MgO, Os atom occupying a Mg lattice site, charge -1, spin 1/2, about D4h symmetry, nucleus: Os with 6 O at 2.19 to 2.43 Å, part of the defect and with the most spin
functional: PBEsol on HSE06 geometries
remark: transition-metal guests' couplings missed their lab check; the orbital term is left out, and may be large; the isotropic part lacks core polarization
axial ¹⁸⁹Os hyperfine coupling b (A∥ = a + 2b): 41.1 MHz

bixbyite In2O3 [Ia-3], Os on In's site, charge +1, spin 1, on the In site with 6 O at a mean 2.18 Å, about Ci symmetry, nucleus: Os with 6 O at 1.99 to 2.05 Å, part of the defect and with the most spin
functional: PBEsol on HSE06 geometries
remark: transition-metal guests' couplings missed their lab check; the orbital term is left out, and may be large; the isotropic part lacks core polarization
axial ¹⁸⁹Os hyperfine coupling b (A∥ = a + 2b): 29.1 MHz